crystal, space group, method, average distance from the Si site to its 4 nearest neighbors [Å]
La₂Si₂O₇ (lanthanum pyrosilicate), C2/m, r2SCAN, 1.635
Li2CdSiSe2Te2, C2, r2SCAN, 2.406
SiCO₂Cl, C2/m, r2SCAN, 2.153